1. amorphous Al2O3 with 7.2 OH/nm², reaction [C6H6N]* + Mo(CO)6 → [C6H6N]Mo(CO)5* + CO at a full inhibitor layer of aniline (bound by aniline + OH* → C6H6N* + H2O; 4.5 per nm²), 1.11 nm² cell, gas at 10 Pa: transition-state theory on r²SCAN+rVV10 (remark: not checked against measurements; from a constrained structure, not a true saddle; one patch of a glass that a learned potential made; the slab has a lower form; with estimated vibrations) Arrhenius activation energy for reaction from the adsorbed state (250 °C) 6.13 eV, log10 of the frequency factor for reaction of the adsorbed molecule in s⁻¹ at 250 °C 12.3, log10 k_fwd (k_fwd in s⁻¹, adsorbed reactant) at 250 °C -46.8, log10 of the reaction probability at 250 °C -60.9
2. Si(100)-2×1:H, with a single H on every dimer atom, reaction Si-H* + Ru(chd)(CO)3 → Si-Ru(CO)3(chd·H)* (Ru(chd)(CO)3 = tricarbonyl(1,3-cyclohexadiene)ruthenium), 1.18 nm² cell, gas at 10 Pa: transition-state theory on optB88-vdW//r²SCAN+rVV10 (remark: r2SCAN+rVV10 missed its lab check on sticking probabilities; the saddle may be that of another motion; with estimated vibrations) Arrhenius activation energy for reaction from the adsorbed state (250 °C) 1.13 eV, log10 k_fwd (k_fwd in s⁻¹, adsorbed reactant) at 250 °C 2.7, log10(k_rev/s⁻¹) at 250 °C 4.9, log10 of the forward rate per site in s⁻¹ at 250 °C, ignoring the reverse reaction -5.6
3. amorphous SiO2 with 4.1 OH per nm², reaction O-H* + GaCl3 → O-GaCl2* + HCl, 1.45 nm² cell, gas at 10 Pa: transition-state theory on HSE06-D3(BJ)//r²SCAN+rVV10 (remark: r2SCAN+rVV10 missed its lab check on sticking probabilities; one patch of a glass that a learned potential made; the adsorbed and transition states count from slightly different forms of the surface; the reference surface relaxed to a lower form; the slab has a lower form) Arrhenius activation energy for reaction from the adsorbed state (250 °C) 0.77 eV, log10 k_fwd (k_fwd in s⁻¹, adsorbed reactant) at 250 °C 4.4
4. β-Si3N4(0001) with 6.0 OH and 6.0 NH per nm², carrying the product of O-H* + MoO2Br2 → O-MoO2Br* + HBr, reaction MoO2Br* + H2 → MoHO2* + HBr, 1.50 nm² cell, gas at 10 Pa: transition-state theory on rev-vdW-DF2//r²SCAN+rVV10 (remark: not checked against measurements; the reference surface relaxed to a lower form; the slab has a lower form) Arrhenius activation energy for reaction from the adsorbed state (250 °C) 1.38 eV, log10 k_fwd (k_fwd in s⁻¹, adsorbed reactant) at 250 °C -3.2, log10(k_rev/s⁻¹) at 250 °C 10.2, EA (Arrhenius) for volatile product desorption at 250 °C 0.17 eV, log10 of the desorption rate constant of the gaseous product in s⁻¹ at 250 °C 13.0, log10 of the reaction probability at 250 °C -16.6